Simulation summary

When gaseous SiMe(SH) (name: methyl(sulfanyl)silicon) is calculated with binary-encounter-Bethe (BEB) theory on G0W0 levels//ωB97X-D3(BJ) (remark: not checked against measurements), the electron-impact ionization rate coefficient (Maxwellian electrons, kT = 2 eV) is 5.6e-16 m³/s, the electron-impact ionization rate coefficient (Maxwellian electrons, kT = 3 eV) is 3.8e-15 m³/s, the electron-impact ionization rate coefficient (Maxwellian electrons, kT = 5 eV) is 2.1e-14 m³/s and the electron-impact ionization rate coefficient (Maxwellian electrons, kT = 10 eV) is 9.6e-14 m³/s. We ran binary-encounter-Bethe (BEB) theory on G0W0 levels//ωB97X-D3(BJ) on gaseous SiMe2(NH2) (name: amidodimethylsilicon) (remark: not checked against measurements) and found that its electron-impact ionization rate coefficient (Maxwellian electrons, kT = 2 eV) is 7e-16 m³/s, its electron-impact ionization rate coefficient (Maxwellian electrons, kT = 3 eV) is 4e-15 m³/s, its electron-impact ionization rate coefficient (Maxwellian electrons, kT = 5 eV) is 2.1e-14 m³/s and its electron-impact ionization rate coefficient (Maxwellian electrons, kT = 10 eV) is 1e-13 m³/s. When gaseous Pt(CO)3(py) (name: tricarbonyl(pyridine)platinum) is calculated with binary-encounter-Bethe (BEB) theory on G0W0 levels//ωB97X-D3(BJ) (remark: not checked against measurements), the electron-impact ionization rate coefficient (Maxwellian electrons, kT = 2 eV) is 1.2e-15 m³/s, the electron-impact ionization rate coefficient (Maxwellian electrons, kT = 3 eV) is 7.6e-15 m³/s, the electron-impact ionization rate coefficient (Maxwellian electrons, kT = 5 eV) is 4.2e-14 m³/s and the electron-impact ionization rate coefficient (Maxwellian electrons, kT = 10 eV) is 2.1e-13 m³/s. We ran binary-encounter-Bethe (BEB) theory on G0W0 levels//ωB97X-D3(BJ) on gaseous Cr(PF3)2 (name: bis(trifluorophosphine)chromium) (remark: not checked against measurements) and found that its electron-impact ionization rate coefficient (Maxwellian electrons, kT = 2 eV) is 9e-16 m³/s, its electron-impact ionization rate coefficient (Maxwellian electrons, kT = 3 eV) is 4.5e-15 m³/s, its electron-impact ionization rate coefficient (Maxwellian electrons, kT = 5 eV) is 2.2e-14 m³/s and its electron-impact ionization rate coefficient (Maxwellian electrons, kT = 10 eV) is 1e-13 m³/s. We ran binary-encounter-Bethe (BEB) theory on Hartree-Fock orbitals with an ωB97M-V threshold on gaseous Ni(CO)3(CNMe) (name: tricarbonyl(methyl isocyanide)nickel) (remark: not checked against measurements; its ionization threshold is unsure) and found that its electron-impact ionization rate coefficient (Maxwellian electrons, kT = 2 eV) is 4.8e-16 m³/s, its electron-impact ionization rate coefficient (Maxwellian electrons, kT = 3 eV) is 2.8e-15 m³/s and its electron-impact ionization rate coefficient (Maxwellian electrons, kT = 5 eV) is 1.6e-14 m³/s. When gaseous MoCpF2 (name: (cyclopentadienyl)difluoromolybdenum) is calculated with binary-encounter-Bethe (BEB) theory on G0W0 levels//ωB97X-D3(BJ) (remark: not checked against measurements; a ground state's spin is unsure), the electron-impact ionization rate coefficient (Maxwellian electrons, kT = 2 eV) is 5.5e-16 m³/s, the electron-impact ionization rate coefficient (Maxwellian electrons, kT = 3 eV) is 3.9e-15 m³/s, the electron-impact ionization rate coefficient (Maxwellian electrons, kT = 5 eV) is 2.4e-14 m³/s and the electron-impact ionization rate coefficient (Maxwellian electrons, kT = 10 eV) is 1.2e-13 m³/s. When gaseous CrO2F (name: fluorodioxochromium) is calculated with binary-encounter-Bethe (BEB) theory on G0W0 levels//ωB97X-D3(BJ) (remark: not checked against measurements), the electron-impact ionization rate coefficient (Maxwellian electrons, kT = 2 eV) is 4.7e-17 m³/s, the electron-impact ionization rate coefficient (Maxwellian electrons, kT = 3 eV) is 6e-16 m³/s, the electron-impact ionization rate coefficient (Maxwellian electrons, kT = 5 eV) is 5.5e-15 m³/s and the electron-impact ionization rate coefficient (Maxwellian electrons, kT = 10 eV) is 3.7e-14 m³/s. We ran binary-encounter-Bethe (BEB) theory on G0W0 levels//ωB97X-D3(BJ) on gaseous InCl2(OSiH3) (name: dichloro(siloxo)indium) (remark: not checked against measurements) and found that its electron-impact ionization rate coefficient (Maxwellian electrons, kT = 2 eV) is 2.5e-16 m³/s, its electron-impact ionization rate coefficient (Maxwellian electrons, kT = 3 eV) is 2.6e-15 m³/s, its electron-impact ionization rate coefficient (Maxwellian electrons, kT = 5 eV) is 1.9e-14 m³/s and its electron-impact ionization rate coefficient (Maxwellian electrons, kT = 10 eV) is 1.1e-13 m³/s. When gaseous Hf(OMe)4(OMe2) (name: (dimethyl ether)tetramethoxohafnium) is calculated with binary-encounter-Bethe (BEB) theory on Hartree-Fock orbitals with an ωB97M-V threshold (remark: not checked against measurements), the electron-impact ionization rate coefficient (Maxwellian electrons, kT = 2 eV) is 5.9e-16 m³/s, the electron-impact ionization rate coefficient (Maxwellian electrons, kT = 3 eV) is 4.7e-15 m³/s, the electron-impact ionization rate coefficient (Maxwellian electrons, kT = 5 eV) is 3.2e-14 m³/s and the electron-impact ionization rate coefficient (Maxwellian electrons, kT = 10 eV) is 1.8e-13 m³/s. When gaseous AlMe2(CH2Ph) (name: (benzyl)dimethylaluminium) is calculated with binary-encounter-Bethe (BEB) theory on G0W0 levels//ωB97X-D3(BJ) (remark: not checked against measurements), the electron-impact ionization rate coefficient (Maxwellian electrons, kT = 2 eV) is 9.9e-16 m³/s, the electron-impact ionization rate coefficient (Maxwellian electrons, kT = 3 eV) is 7e-15 m³/s, the electron-impact ionization rate coefficient (Maxwellian electrons, kT = 5 eV) is 4.1e-14 m³/s and the electron-impact ionization rate coefficient (Maxwellian electrons, kT = 10 eV) is 2e-13 m³/s. When gaseous TaCl2Br3 (name: tribromodichlorotantalum) is calculated with binary-encounter-Bethe (BEB) theory on G0W0 levels//ωB97X-D3(BJ) (remark: not checked against measurements), the electron-impact ionization rate coefficient (Maxwellian electrons, kT = 2 eV) is 6.2e-16 m³/s, the electron-impact ionization rate coefficient (Maxwellian electrons, kT = 3 eV) is 5.5e-15 m³/s, the electron-impact ionization rate coefficient (Maxwellian electrons, kT = 5 eV) is 3.7e-14 m³/s and the electron-impact ionization rate coefficient (Maxwellian electrons, kT = 10 eV) is 1.8e-13 m³/s. We ran binary-encounter-Bethe (BEB) theory on Hartree-Fock orbitals with an ωB97M-V threshold on gaseous AsH2(SH) (name: (sulfanyl)arsine) (remark: not checked against measurements) and found that its electron-impact ionization rate coefficient (Maxwellian electrons, kT = 2 eV) is 3.7e-16 m³/s and its electron-impact ionization rate coefficient (Maxwellian electrons, kT = 3 eV) is 2.8e-15 m³/s. We ran binary-encounter-Bethe (BEB) theory on G0W0 levels//ωB97X-D3(BJ) on gaseous n-C3F7OCF=CF2 (name: perfluoro(propyl vinyl ether)) (remark: not checked against measurements) and found that its electron-impact ionization rate coefficient (Maxwellian electrons, kT = 2 eV) is 7.7e-17 m³/s, its electron-impact ionization rate coefficient (Maxwellian electrons, kT = 3 eV) is 9.4e-16 m³/s, its electron-impact ionization rate coefficient (Maxwellian electrons, kT = 5 eV) is 9.7e-15 m³/s and its electron-impact ionization rate coefficient (Maxwellian electrons, kT = 10 eV) is 7.7e-14 m³/s. When gaseous GeMe3(tBu) (name: (tert-butyl)trimethylgermane) is calculated with binary-encounter-Bethe (BEB) theory on G0W0 levels//ωB97X-D3(BJ) (remark: not checked against measurements), the electron-impact ionization rate coefficient (Maxwellian electrons, kT = 2 eV) is 5.7e-16 m³/s, the electron-impact ionization rate coefficient (Maxwellian electrons, kT = 3 eV) is 4.9e-15 m³/s, the electron-impact ionization rate coefficient (Maxwellian electrons, kT = 5 eV) is 3.4e-14 m³/s and the electron-impact ionization rate coefficient (Maxwellian electrons, kT = 10 eV) is 1.8e-13 m³/s. We ran binary-encounter-Bethe (BEB) theory on G0W0 levels//ωB97X-D3(BJ) on gaseous AsMe2(OtBu) (name: (tert-butoxy)dimethylarsine) (remark: not checked against measurements) and found that its electron-impact ionization rate coefficient (Maxwellian electrons, kT = 2 eV) is 6.2e-16 m³/s, its electron-impact ionization rate coefficient (Maxwellian electrons, kT = 3 eV) is 4.9e-15 m³/s, its electron-impact ionization rate coefficient (Maxwellian electrons, kT = 5 eV) is 3.2e-14 m³/s and its electron-impact ionization rate coefficient (Maxwellian electrons, kT = 10 eV) is 1.7e-13 m³/s. When gaseous Rh(hfac)(C2H4)2 (name: bis(ethylene)(hexafluoroacetylacetonato)rhodium) is calculated with binary-encounter-Bethe (BEB) theory on G0W0 levels//ωB97X-D3(BJ) (remark: not checked against measurements), the electron-impact ionization rate coefficient (Maxwellian electrons, kT = 2 eV) is 9.2e-16 m³/s, the electron-impact ionization rate coefficient (Maxwellian electrons, kT = 3 eV) is 6.6e-15 m³/s, the electron-impact ionization rate coefficient (Maxwellian electrons, kT = 5 eV) is 4.1e-14 m³/s and the electron-impact ionization rate coefficient (Maxwellian electrons, kT = 10 eV) is 2.2e-13 m³/s.